DFT results

[r2SCAN+rVV10] tetragonal AlInP2(100) [zincblende (110)]/hexagonal CdS(11-20): ideal work of separation = 1.03 J/m2, shortest film–substrate distance = 2.18 Å, interfacial dipole energy = 0.231 eV
[r2SCAN+rVV10] P63/mmc Cr2AlC(0001) on I4/mmm Rb2HgO2(110): shortest film–substrate distance = 1.95 Å, interfacial dipole energy = 2.90 eV
[r2SCAN+rVV10 with HSE06 band edges] trigonal SnSe2(0001)/cubic GaP(111)B heterojunction: VBM of SnSe2 relative to GaP = -0.115 eV, CBM of SnSe2 relative to GaP = -1.06 eV
[r²SCAN] orthorhombic Y3AlO6 in Cmc21: atomic volume = 13.0 A^3/atom
[r2SCAN+rVV10] Fm-3m HoTe(100) on Pmc21 AlGaN2(010) [wurtzite (10-10)]: shortest film–substrate distance = 2.19 Å, interfacial dipole energy = -1.26 eV
[r2SCAN+rVV10 with HSE06 band edges] monolayer α-In2Se3 (octahedral In down) in contact with PdTe2 (remark: this method failed a lab check: a barrier's change between two contacts, against spectra): n-SBH = -0.318 eV, p-SBH = 1.86 eV
[r2SCAN+rVV10 with HSE06 band edges] cubic ZnGa2O4(111)/orthorhombic InS(101) heterojunction: VBM of ZnGa2O4 relative to InS = -2.21 eV, CBM of ZnGa2O4 relative to InS = 0.322 eV
[r2SCAN+rVV10] cubic KMgF3(100)/tetragonal BiOBr(001), fit 2: ideal work of separation = 0.229 J/m2, shortest film–substrate distance = 3.11 Å, interfacial dipole energy = -0.0870 eV